Formula; Space group; Case; Method; Defect formation enthalpy ΔH_f [eV]
BaMg4Si3; #123; neutral H at an interstitial site, vs. pure elements, 32 atoms/cell; DFT (PBEsol); 0.5
tetragonal platinous sulfide; -; neutral vacancy on the Pt sublattice, biaxially strained by -0.75% in the (001) plane, supercell of 32 atoms, sulfur-rich; PET-MAD-S 1.6 (machine-learned potential); 1.0